bare Si(100) p(2×2) surface with tilted dimers, C atom (bonded to 3 H and S) of intact adsorbed MeSH, at a coverage of 0.85/nm²; r2SCAN on r2SCAN+rVV10 geometries (remark: at best metastable, as a reacted form is lower); ground-state q_Bader(C) -0.13 e
dried amorphous SiO2, with strained, exposed Si and 1.4 free OH per nm², C atom (in CH3; bonded to 3 H, and to Si of the surface) of reacted AlMe3 (split into C2H6Al (on O) and CH3 (on Si)), coverage 0.69 per nm²; r2SCAN on r2SCAN+rVV10 geometries (remark: one small patch, and a learned potential made the glass; the surface is metastable, as it has a lower form; other products may be lower); ground-state q_Bader(C) -0.83 e; Bader charge on core-ionised C, counting the hole's positive charge -1.46 e; adsorbate Bader electron gain in the core-hole state (overstates charge transfer) 0.21
clean Rh(111) surface, C atom (bonded to 3 H and N; one of 8 alike) of intact adsorbed Hf(NMe2)4, at a coverage of 1.01/nm²; r2SCAN on r2SCAN+rVV10 geometries; ground-state q_Bader(C) 0.30 e; Bader charge on core-ionised C, counting the hole's positive charge -0.81 e; adsorbate Bader electron gain in the core-hole state (overstates charge transfer) 0.58; range of initial-state C 1s core-level shifts among like atoms (max − min) 0.38 eV
bare TiN(100), C atom (bonded to 3 H and C; one of 2 alike) of intact adsorbed acetone, coverage 0.86 per nm²; r2SCAN on r2SCAN+rVV10 geometries (remark: the hole is probably overscreened in this small cell); Bader charge on core-ionised C, counting the hole's positive charge -1.08 e; adsorbate Bader electron gain in the core-hole state (overstates charge transfer) 0.48
clean NiAl(110), C atom (bonded to H and 2 C, and to Ni of the surface; one of 4 alike) of intact adsorbed CpH, at a coverage of 1.08/nm²; r2SCAN on r2SCAN+rVV10 geometries; ground-state q_Bader(C) -0.19 e; Bader charge on core-ionised C, counting the hole's positive charge -1.18 e; adsorbate Bader electron gain in the core-hole state (overstates charge transfer) 0.83; range of initial-state C 1s core-level shifts among like atoms (max − min) 0.26 eV
gaseous (ethyldimethylamine)trihydridoaluminium (AlH3(NEtMe2)), C atom (bonded to 3 H and C), isolated molecule; r2SCAN on r2SCAN+rVV10 geometries; ground-state q_Bader(C) 0.01 e; Bader charge on core-ionised C, counting the hole's positive charge -1.14 e
β-Si3N4 in P63/m, C on Si's site next to P on Si's site, charge -1, atom: C with 3 N at 1.51 to 1.53 Å and 1 Si at 1.95 Å, part of the defect; r²SCAN; C Bader charge q (ground state) 0.47 e
bare amorphous InGaZnO4, C atom (bonded to 2 H, C and Al; C-C 1.53 Å, C-Al 1.96 Å) of intact adsorbed AlEt3, coverage 0.86 per nm²; r2SCAN on r2SCAN+rVV10 geometries (remark: one small patch, and a learned potential made the glass; at best metastable, as a reacted form is lower); ground-state q_Bader(C) -0.61 e; Bader charge on core-ionised C, counting the hole's positive charge -1.30 e; adsorbate Bader electron gain in the core-hole state (overstates charge transfer) 0.14